Hf₂TaNbWC₅ in Cm by GGA-PBEsol => formation energy -0.68 eV/atom